{"formula": "OCH₃-terminated α-cristobalite SiO₂(101) (4.9 OCH₃/nm²)", "case": "surface C atom (bonded to 3 H, and to Cl of the adsorbate; 0.4 Å above the adsorbate-free surface's top heavy atom) beside reacted BCl3 (split into BCl2 (on O) and CH3Cl (with CH3 from the slab, with no bond to the surface)), adsorbate coverage of 0.61 per nm²", "xc": "PBEsol ΔSCF on r2SCAN+rVV10 geometries", "remark": "its lab check passed, but had no case like this; other products may be lower", "EB(C 1s) (adsorbate-free surface E_vac = 0, calibrated to one experimental line) [eV]": 290.68}
{"formula": "pristine Ir(111)", "case": "C atom (bonded to H and 2 C) of intact adsorbed HfCp(NMe2)3, adsorbate coverage of 0.98 per nm²", "xc": "PBEsol ΔSCF on r2SCAN+rVV10 geometries", "remark": "its lab check passed, but had no case like this; partly dissociated, with a bond stretched by over 18%", "C 1s core-level binding energy relative to EF (calibrated against one experimental peak) [eV]": 283.87}
{"formula": "pristine W(110)", "case": "C atom (in C12H30MoN4; bonded to 3 H and N; one of 4 alike) of reacted Mo(NtBu)2(NMe2)2 (split into C10H24MoN3 (on W) and C2H6N (on W)), adsorbate coverage of 0.67 per nm²", "xc": "RPBE ΔSCF on r2SCAN+rVV10 geometries", "remark": "its lab check passed, but had no case like this; other products may be lower", "C 1s core-level binding energy relative to EF (calibrated against one experimental peak) [eV]": 285.15}
{"formula": "pristine Mo(110)", "case": "C atom (bonded to 3 H and C; one of 2 alike) of intact adsorbed HNEt2, adsorbate coverage of 0.89 per nm²", "xc": "RPBE ΔSCF on r2SCAN+rVV10 geometries", "remark": "its lab check passed, but had no case like this", "C 1s core-level binding energy relative to EF (calibrated against one experimental peak) [eV]": 285.05}
{"formula": "fluorinated monoclinic HfO2(001), with 7.6 bridging F per nm²", "case": "C atom (in C6H15O3Si; bonded to 3 H and C; one of 3 alike) of reacted Si(OEt)4 (split into C6H15O3Si (on Hf and O) and C2H5O (on Hf)), coverage 0.95 per nm²", "xc": "HSE06 ΔSCF on r2SCAN+rVV10 geometries", "remark": "its lab check passed, but had no case like this; one of several forms of this termination; the surface is metastable, as it has a lower form; other products may be lower", "EB(C 1s) (adsorbate-free surface E_vac = 0, calibrated to one experimental line) [eV]": 290.82}
{"formula": "bare Ru(0001)", "case": "C atom (in C7H9; bonded to 3 C, and to Ru of the surface) of the adsorbed product of the step Ru(EtCp)2 → Ru(EtCp)* + EtCp*, coverage 0.99 per nm²", "xc": "r2SCAN ΔSCF on r2SCAN+rVV10 geometries", "remark": "its lab check passed, but had no case like this; the product may have lower forms", "C 1s core-level binding energy relative to EF (calibrated against one experimental peak) [eV]": 284.66}
{"formula": "fluorinated wurtzite ZnO(10-10), with 11.9 F per nm²", "case": "C atom (bonded to 2 H, O and C) of intact adsorbed EtOH, coverage 0.75 per nm²", "xc": "r2SCAN ΔSCF on r2SCAN+rVV10 geometries", "remark": "its lab check passed, but had no case like this; the surface is metastable, as it has a lower form", "EB(C 1s) (adsorbate-free surface E_vac = 0, calibrated to one experimental line) [eV]": 292.43}
{"formula": "NH₂- and NH-covered beta-phase Si₃N₄(0001) (6.0 and 6.0 per nm², respectively)", "case": "C atom (in C6H18N3Si; bonded to 3 H and N; one of 6 alike) of the adsorbed product of the step N-H* + SiH(NMe2)3 → N-Si(NMe2)3* + H2, adsorbate coverage of 0.67 per nm²", "xc": "HSE06 ΔSCF on r2SCAN+rVV10 geometries", "remark": "its lab check passed, but had no case like this; the product may have lower forms", "EB(C 1s) (adsorbate-free surface E_vac = 0, calibrated to one experimental line) [eV]": 290.04}
{"formula": "hydroxylated α-Al2O3(0001), with 15.3 bridging OH per nm²", "case": "C atom (in C9H24N3Zr; bonded to 2 H, N and C; one of 3 alike) of the adsorbed product of the step O-H* + Zr(NEtMe)4 → O-Zr(NEtMe)3* + HNEtMe, coverage 0.73 per nm²", "xc": "PBEsol ΔSCF on r2SCAN+rVV10 geometries", "remark": "its lab check passed, but had no case like this; the product may have lower forms", "EB(C 1s) (adsorbate-free surface E_vac = 0, calibrated to one experimental line) [eV]": 289.38}
{"formula": "pristine Pt(111)", "case": "C atom (in C12H9Co2O6; bonded to C and 2 Co, and to Pt of the surface) of reacted dicobalt hexacarbonyl tert-butylacetylene (split into C12H9Co2O6 (on Pt) and H (on Pt)), adsorbate coverage of 0.94 per nm²", "xc": "PBEsol ΔSCF on r2SCAN+rVV10 geometries", "remark": "its lab check passed, but had no case like this; other products may be lower", "C 1s core-level binding energy relative to EF (calibrated against one experimental peak) [eV]": 283.67}
{"formula": "pristine monoclinic ZrO₂(1̄11)", "case": "C atom (in C2H5; bonded to 2 H and C, and to Zr of the surface; C-C 1.53 Å, C-surface Zr 2.39 Å) of the adsorbed product of the step ZnEt* → Zn* + Et* (earlier: ZnEt2 dissociates at its bond to Et), adsorbate coverage of 0.75 per nm²", "xc": "r2SCAN ΔSCF on r2SCAN+rVV10 geometries", "remark": "its lab check passed, but had no case like this; the product may have lower forms", "EB(C 1s) (adsorbate-free surface E_vac = 0, calibrated to one experimental line) [eV]": 288.10}
{"formula": "pristine Cu(111)", "case": "C atom (in CH3; bonded to 3 H, and to 3 Cu of the surface) of the adsorbed product of the step InMe3 → InMe2* + Me*, adsorbate coverage of 1.14 per nm²", "xc": "PBEsol ΔSCF on r2SCAN+rVV10 geometries", "remark": "its lab check passed, but had no case like this; the product may have lower forms", "C 1s core-level binding energy relative to EF (calibrated against one experimental peak) [eV]": 283.74}